Na3LiZr2Se6 (space group C2/m) was studied in r²SCAN, where its mean atoms-in-molecules (AIM) charge on Na equals 0.86 e, its mean atoms-in-molecules (AIM) charge on Li equals 0.91 e, its mean atoms-in-molecules (AIM) charge on Zr equals 2.10 e and its mean atoms-in-molecules (AIM) charge on Se equals -1.28 e.

Within r²SCAN, Au2NbAl (space group P4/mmm) is found to have a shortest Au–Al distance of 2.71 Å and a shortest Au–Nb distance of 2.92 Å.

Within r²SCAN, BiIrS (space group Pca21) is found to have a principal EFG component Vzz at the Bi site of 97.4 ×10²¹ V/m², a Bi quadrupolar asymmetry parameter ηQ of 0.04, a Bi NQCC (absolute value) of 994 MHz, a highest nuclear quadrupole resonance frequency of bismuth of 166 MHz, a principal EFG component Vzz at the S site of 0.84 ×10²¹ V/m² and a S quadrupolar asymmetry parameter ηQ of 0.61.

KNaUF6 (space group P-3) was studied in r2SCAN+U, where its Na NQCC (absolute value) equals 4.09 MHz and its highest nuclear quadrupole resonance frequency of sodium equals 2.04 MHz.

BaMnO2I (space group Cmcm) was studied in HSE, where its theoretical band-gap energy equals 3.9 eV.

Pd4Pt5Cu2 (space group C2/m) was studied in r²SCAN, where its imaginary part of the interband dielectric function at 0.5 eV equals 205, its imaginary part of the interband dielectric function at 0.75 eV equals 124, its imaginary part of the interband dielectric function at 1 eV equals 71, its imaginary part of the interband dielectric function at 1.25 eV equals 46, its imaginary part of the interband dielectric function at 1.5 eV equals 33 and its imaginary part of the interband dielectric function at 2 eV equals 20.

Within r²SCAN, La3Au4Al4 (space group Immm) is found to have an avg. Bader vol. (La) of 23.0 Å^3, an avg. Bader vol. (Au) of 33.9 Å^3 and an avg. Bader vol. (Al) of 12.2 Å^3.

Within r²SCAN, SrCa2AsN (space group P4/mmm) is found to have a conduction-band density-of-states effective mass of 0.35 m0, a NC (300 K) of 5.2e+18 cm⁻³, an energy of the next conduction band above the lowest one of 0.18 eV, an effective mass (holes) of 0.33 m0, a hole density-of-states effective mass of 0.36 m0 and an effective valence band density of states (300 K) of 5.5e+18 cm⁻³.